Simulation summary

With HSE06, we obtain for near-interfacial V_O in a stack of nitrided SiO$_2$ on the polar basal planes of 4H-SiC (Si-face 4H-SiC(0001) with nitrided SiO$_2$, site bonded to 2 Si in the amorphous SiO$_2$, 4.6 Å from interface 1) (remark: one site in one model) a net spin polarization N↑ − N↓ in charge state 0 of 0.00 μB and a shortest distance between Si atoms on opposite sides of the vacancy, charge state 0 of 2.57 Å.
With HSE06, we obtain for an O dangling bond (backed by one Si) with added CH3 near the interface of SiO2 on Si(001) (in the amorphous SiO$_2$, 4.0 Å away from interface 1) (remark: one site in one model) a net spin polarization N↑ − N↓ in charge state 0 of 0.00 μB.